Computed values

r2SCAN run on BiPd14Pt (space group Amm2, no. 38) finished: average Bader charge of Pd = -0.03 e, average Bader charge of Pt = -0.37 e, average Bader charge of Bi = 0.84 e
r2SCAN+rVV10 run on Cl6Hg3Se2Zr (space group P-3m1, no. 164) finished: average Bader charge of Hg = 0.59 e, average Bader charge of Zr = 2.45 e, average Bader charge of Se = -0.15 e, average Bader charge of Cl = -0.65 e
r2SCAN+rVV10 run on GeIn2Te (space group I-42d, no. 122) finished: average Bader charge of In = 0.60 e, average Bader charge of Ge = -0.52 e, average Bader charge of Te = -0.68 e
r2SCAN run on Ca2Zn3 (space group Cmcm, no. 63) finished: average Bader charge of Ca = 1.34 e, average Bader charge of Zn = -0.89 e